DFT results

With DFT-r2SCAN, we obtain for Y6Rh5Cu(0 1 0) surface (space group Cmmm) (same facet, different termination) a surface energy σ of 1.34 J m⁻².
Calculations on the (1 2 0) surface of CaFeO(AsO4) (space group P2_12_12_1) with r2SCAN+U yield a surface energy σ of 0.83 J m⁻².
Calculations on Y2MgMoO6 (space group P2_1/c) with DFT-r2SCAN (remark: the magnetic order is undecided) yield a net magnetization of 0.00 μB per atom.
Calculations on LaGaAl(11-24) surface (space group P6/mmm) with DFT-r2SCAN yield a work function φ of 3.55 eV.
Calculations on Y3V4Ni2 (space group Fddd) (u: 4.2, double counting: fixed, bands: pbesol, kelvin: 600) with PBEsol+DMFT at 600 K with U = 4.2 eV and a fixed double counting, paramagnetic yield a charge gap of the paramagnetic DMFT solution of 0.0 eV, a m*/m_band (DMFT) of 1.48, a DMFT Sommerfeld coefficient per mole of formula units of 36.2 mJ/(mol K²), a largest PM-state long-lived site magnetic moment along one axis calculated with DMFT of 0.79 μB and a maximum DMFT instantaneous local moment √⟨m_z²⟩ of 2.18 μB.
With r2SCAN+rVV10, we obtain for SbSe3 (space group R-3) a calculated E_g^dir of 0.88 eV.
Calculations on Ca2NiWO6 (space group P2_1/c) with r2SCAN+U yield a stabilisation energy of spiral magnetic order with respect to the lowest-energy collinear order of 0.0 meV per magnetic atom, a fraction of the spin-twist energy cost canceled by competing exchange interactions of 10 %, an angular deviation δθ from collinearity for the nearest twisted spin pair in the magnetic spiral of 0.00 degrees and a spin-spiral rotation angle per unit length of 0 ° per nm.
Calculations on PrCd3 (space group Fm-3m) with DFT-PBEsol yield a mean atomic volume of 23.3 A^3/atom.